* cubic Al2CaS4 (space group Fd-3m): PET-OMAD-S+D3(BJ) (machine-learned potential) (remark: without LO-TO splitting) top optical phonon 416 cm⁻¹
* tetragonal Fe2MgO6Sr3 (space group P4/mmm): PET-OMat-S (machine-learned potential) (remark: without LO-TO splitting) top optical phonon 539 cm⁻¹